DFT results

With RPBE//rev-vdW-DF2, we obtain for COOH adsorbed on Al-terminated D023-ZrAl3(110) (remark: the same calculation in rev-vdW-DF2 missed its lab check) a ΔE_form with H2O, CH4 and H2 gases as the energy reference of 1.47 eV.
Calculations on NH2 adsorbed on Ru(0001) precovered with 1.3 hfac per nm² (1.59 nm² cell, hfac: hexafluoroacetylacetonate) with rev-vdW-DF2 (remark: this method missed its lab check on clean surfaces) yield a ΔEf [NH3(g)/H2(g) reference] of -0.80 eV.
Calculations on an extra H₂O molecule, whole or dissociated into two OH groups, in amorphous In-Ga oxide (In:Ga = 3:1) (mean over sites beside voids, Fermi level at the conduction band minimum, against water vapour) with DD-PBE0 (remark: a learned potential made the glass; not checked against measurements, and a related check on crystals missed; without dispersion) yield a formation energy, charge 0, as a whole molecule of -0.24 eV.
Calculations on SiH3 adsorbed on Ru/Si-terminated CsCl-type RuSi(110) precovered with 8.2 CH3 per nm² (0.97 nm² cell) with rev-vdW-DF2 (remark: this method missed its lab check on clean surfaces; the surface itself rearranges; the layer rearranges into a higher form than its reference, and a lower one may exist) yield a ΔEf [SiH4(g)/H2(g) reference] of -0.33 eV and a ΔE_ads relative to the clean surface (positive = weaker adsorption) of 1.00 eV.
With HSE06, we obtain for an H interstitial near where pseudomorphic Al0.5Ga0.5N meets the (0001) face of GaN (6.3 Å into the Al0.5Ga0.5N from interface 1, the Ga face, (0001), of GaN against Al0.5Ga0.5N, bonded to 1 Ga + 1 N at charge +1, bonded to 2 Al + 1 Ga at charge -1, Fermi level at the VBM of GaN, against H2 molecules) (remark: one site in one model; the H stays a proton, with its electrons on the stack's own atoms; not checked against measurements) a formation energy of the defect with charge q = 0 of 2.97 eV.
With r2SCAN+rVV10//rev-vdW-DF2, we obtain for cyclo-C(CC)CHCHCHCH/RuAl(110) (Al/Ru termination) (remark: the same calculation in rev-vdW-DF2 missed its lab check; the slab's lower magnetic state isn't used) a ΔEf [CH4(g)/H2(g) reference] of 8.15 eV.
Calculations on interstitial H near the SiO2/Si0.75Ge0.25(110) interface, with the Si0.75Ge0.25 strained to Si (0.4 Å into the amorphous SiO2 from interface 1, bonded to 1 Si at charge +1, bonded to 1 Si at charge -1, Fermi level at the VBM of Si0.75Ge0.25, against H2 molecules) with HISS (remark: one site in one model; not checked against measurements) yield a formation energy of the defect with charge q = +1 of 0.33 eV and a formation energy of the defect with charge q = 0 of 1.63 eV.
With HSE06+D3(BJ), we obtain for a vacancy on a W site near the interface of amorphous Al2O3 on monolayer WSe2 (3.2 Å into the monolayer WSe2 from interface 2, at a site bonded to 6 Se, Fermi level at the VBM of monolayer WSe2, against bcc W) (remark: one site in one model; a hybrid's energy for a metal is a doubtful reference; not checked against measurements) a formation energy of the defect with charge q = +1 of 6.17 eV and a formation energy of the defect with charge q = 0 of 6.05 eV.
Calculations on CHCH2NH2 on the Co/Si-terminated (110) surface of CoSi2 with optB88-vdW//rev-vdW-DF2 (remark: the same calculation in rev-vdW-DF2 missed its lab check) yield a ΔE_form with CH4, NH3 and H2 gases as the energy reference of 0.98 eV.
Calculations on interstitial Cu near the interface of HfO2/SiO2 on Si(001) (model 2) (2.4 Å into the amorphous SiO2 from interface 3, the second interface of SiO2 with HfO2, bonded to 2 O at charge +1, Fermi level at the VBM of Si, against fcc Cu) with r²SCAN (remark: one site in one model; not checked against measurements) yield a formation energy of the defect with charge q = +1 of 1.84 eV.
Calculations on Cl occupying the oxygen site in a-InGaZnO4 cooled from the melt at 270 K/ps (at an O site originally bonded to Ga at 1.82 Å, Ga at 1.84 Å, In at 2.31 Å, Fermi level at the conduction band minimum, against ½Cl2 and ½O2) with r²SCAN (remark: a learned potential made the glass; not checked against measurements; one site in one model; may include the glass's own relaxation; includes a lasting rearrangement of the glass) yield a formation energy at charge +1 of 2.04 eV.
Calculations on interstitial Cu near the interface of Si4O5N2 on Si(001) (0.0 Å into the Si from interface 2, bonded to 1 H + 1 N + 1 O + 2 Si at charge +1, Fermi level at the VBM of Si, against fcc Cu) with r²SCAN (remark: one site in one model; not checked against measurements) yield a formation energy of the defect with charge q = +1 of 1.23 eV.